formula & system & functional & remark & result \\
\hline
gaseous SiF3(NEt2)⁻ & doublet, anion of: (diethylamino)trifluorosilane & ωB97X-D3(BJ) & the ion is at best metastable & Hirshfeld charge q(Si) 0.20 e; least positive Hirshfeld partial charge among the fluorine atoms -0.29 e; maximum Hirshfeld atomic charge q$_{max}$(F) -0.28 e; Hirshfeld charge on the NEt2 ligand -0.34 e; Hirshfeld spin on Si 0.70; lowest Hirshfeld spin population on a single F atom 0.03 \\
gaseous SiH3(OCH2CF3) & name: (2,2,2-trifluoroethoxy)silane & ωB97X-D3(BJ) & - & Hirshfeld charge q(Si) 0.39 e; net Hirshfeld charge on each monatomic H ligand of the central Si -0.07 e; Hirshfeld charge on the 2,2,2-trifluoroethoxo ligand -0.17 e \\
gaseous SiH(OMe)3 & name: trimethoxysilane & ωB97X-D3(BJ) & - & Hirshfeld charge q(Si) 0.50 e; charge from Hirshfeld population analysis on the lone H bound to the central Si -0.08 e; net charge of each methoxo ligand from Hirshfeld analysis -0.14 e \\
gaseous SiCl3(NCO)⁻ & doublet, anion of: trichloro(isocyanato)silane & ωB97X-D3(BJ) & - & Hirshfeld charge q(Si) 0.23 e; least positive Hirshfeld partial charge among the chlorine atoms -0.33 e; maximum Hirshfeld atomic charge q$_{max}$(Cl) -0.22 e; Hirshfeld charge on the isocyanato ligand -0.35 e; Hirshfeld spin on Si 0.53; lowest Hirshfeld spin population on a single Cl atom 0.05 \\
gaseous SiMe3(NH2) & name: aminotrimethylsilane & ωB97X-D3(BJ) & - & Hirshfeld charge q(Si) 0.41 e; Hirshfeld fragment charge per coordinated methyl group -0.09 e; Hirshfeld charge on the NH2 ligand -0.12 e \\
gaseous SiMe(OH)3⁺ & doublet, cation of: trihydroxy(methyl)silane & ωB97X-D3(BJ) & - & Hirshfeld charge q(Si) 0.70 e; Hirshfeld fragment charge of the CH3 ligand 0.33 e; Hirshfeld q(OH) per ligand -0.01 e; Hirshfeld spin on Si 0.15; methyl Hirshfeld spin population 0.67; net Hirshfeld spin on each coordinated OH group 0.06 \\
gaseous SiCl4⁻ & doublet, anion of: silicon tetrachloride & ωB97X-D3(BJ) & - & Hirshfeld charge q(Si) 0.15 e; least positive Hirshfeld partial charge among the chlorine atoms -0.34 e; maximum Hirshfeld atomic charge q$_{max}$(Cl) -0.23 e; Hirshfeld spin on Si 0.51; lowest Hirshfeld spin population on a single Cl atom 0.04; highest Hirshfeld-partitioned spin population at a single Cl center 0.20 \\
gaseous Si(OtBu) & name: (tert-butoxo)silicon & ωB97X-D3(BJ) & - & Hirshfeld charge q(Si) 0.11 e; net Hirshfeld charge on the OtBu ligand -0.11 e; Hirshfeld spin on Si 0.86; Hirshfeld-integrated spin density ρ$_{s}$ on the tert-butoxide group 0.13 \\
gaseous SiF3(OEt)⁻ & doublet, anion of: ethoxytrifluorosilane & ωB97X-D3(BJ) & the ion is at best metastable & Hirshfeld charge q(Si) 0.24 e; least positive Hirshfeld partial charge among the fluorine atoms -0.32 e; maximum Hirshfeld atomic charge q$_{max}$(F) -0.27 e; q$_{Hirshfeld}$(OEt) -0.38 e; Hirshfeld spin on Si 0.64; lowest Hirshfeld spin population on a single F atom 0.02 \\
gaseous SiMe2(NCO)⁻ & singlet, anion of: (isocyanato)dimethylsilicon & ωB97X-D3(BJ) & - & Hirshfeld charge q(Si) -0.06 e; Hirshfeld fragment charge per coordinated methyl group -0.24 e; Hirshfeld charge on the isocyanato ligand -0.46 e \\
gaseous Si(GeH3)Cl3 & name: trichloro(germyl)silane & ωB97X-D3(BJ) & - & Hirshfeld charge q(Si) 0.26 e; Hirshfeld charge on the germyl ligand 0.05 e; net charge on each Cl atom from Hirshfeld population analysis -0.10 e \\
gaseous Si(iPr)4 & name: tetraisopropylsilane & ωB97X-D3(BJ) & - & Hirshfeld charge q(Si) 0.36 e; Hirshfeld charge on each isopropyl ligand -0.09 e \\
gaseous SiF3(hfac) & name: trifluoro(hexafluoroacetylacetonato)silane & ωB97X-D3(BJ) & - & Hirshfeld charge q(Si) 0.63 e; algebraically smallest Hirshfeld (stockholder) charge on one fluorine atom bound solely to the central silicon -0.19 e; highest Hirshfeld atomic charge of a terminal fluorine bound to the central silicon -0.18 e; Hirshfeld charge on the hexafluoroacetylacetonato ligand -0.08 e \\
gaseous Si(GeH3)(OMe)3⁺ & doublet, cation of: (germyl)trimethoxysilane & ωB97X-D3(BJ) & - & Hirshfeld charge q(Si) 0.58 e; Hirshfeld charge on the germyl ligand 0.38 e; net charge of each methoxo ligand from Hirshfeld analysis 0.01 e; Hirshfeld spin on Si 0.21; Hirshfeld spin population on the germyl ligand 0.53; Hirshfeld spin population per methoxide ligand 0.08 \\
gaseous SiHBr2 & name: dibromosilyl radical & ωB97X-D3(BJ) & - & Hirshfeld charge q(Si) 0.23 e; Hirshfeld charge q(H) -0.05 e; net charge on each Br atom from Hirshfeld population analysis -0.09 e; Hirshfeld spin on Si 0.69; Hirshfeld spin on H 0.07; Hirshfeld spin population on each Br atom 0.12 \\
gaseous SiFBr3 & name: tribromofluorosilane & ωB97X-D3(BJ) & - & Hirshfeld charge q(Si) 0.35 e; Hirshfeld charge q(F) -0.18 e; net charge on each Br atom from Hirshfeld population analysis -0.06 e \\